- UNb3 [P4/mmm, no. 123]: PBE magnetic moment 0.00 μ_B/atom
- Mg2HfO4 [Fd-3m, no. 227]: r2SCAN magnetic moment 0.00 μ_B/atom
- CsCu3P2 [P63/mmc, no. 194]: r2SCAN magnetic moment 0.00 μ_B/atom
- PbBiO2I [P21/m, no. 11]: r2SCAN magnetic moment 0.00 μ_B/atom
- ordered Mg0.2Cd0.8O [I-4, no. 82]: r²SCANh magnetic moment 0.00 μ_B/atom
- MgS2O7 [Cmcm]: r2SCAN magnetic moment 0.00 μ_B/atom
- CdSeS [P213, no. 198]: r2SCAN magnetic moment 0.00 μ_B/atom
- EuPdP [P63/mmc]: r2SCAN magnetic moment 2.22 μ_B/atom
- Au4Al [I4/m, no. 87]: PBE magnetic moment 0.00 μ_B/atom
- Cs2VAsO5 [Pma2, no. 28]: r2SCAN magnetic moment 0.00 μ_B/atom
- Fe2F7 [Imma, no. 74]: PBE+U magnetic moment 0.11 μ_B/atom
- Ba2Hg7Te8 [P422, no. 89]: r2SCAN magnetic moment 0.00 μ_B/atom